First-principles data

Compound  Symmetry  Theory  Result
cuspidine-type Gd₄Ga₂O₉  -  HSE  electronic part of the relative permittivity (εel) 3.57; refraction index 1.89; linear birefringence 0.027; sub-bandgap reflectance 0.095; αel 23.9 Å³ per formula unit
Cs₅Nb₂S₄Br₉  #71  r2SCAN+rVV10  Cs root mean square displacement (1D RMSD) at 298 K 0.169 Å; Nb root mean square displacement (1D RMSD) at 298 K 0.126 Å; S root mean square displacement (1D RMSD) at 298 K 0.148 Å; Br root mean square displacement (1D RMSD) at 298 K 0.157 Å